Computed values

We ran r²SCAN on Sr2Pd4Ga3Si [P-4m2] and found that its imaginary dielectric function ε2 (interband only) at 3 eV is 4.9 and its imaginary dielectric function ε2 (interband only) at 5 eV is 5.1.